r²SCAN+rVV10 run on Q³ α-cristobalite SiO2(101) surface (4.9 SiOH nm⁻²), band of the scissor of OH2 bonded to Y (one mode per cell) at the reacting site after the step Y-O-H* + HfCl4 → Y-O-HfCl3* + HCl (earlier: YCp3 binds at O-H and loses Cp as CpH, then H2O replaces the grafted group's Cp with OH, releasing CpH (twice)), 1.6 nm² cell (remark: such values missed their lab check in r2SCAN+rVV10; one OH had gained or lost an atom beforehand, which the equation doesn't show; the product may have lower forms) finished: harmonic normal-mode frequency = 1641 cm^-1, harmonic frequency with H replaced by D = 1202 cm^-1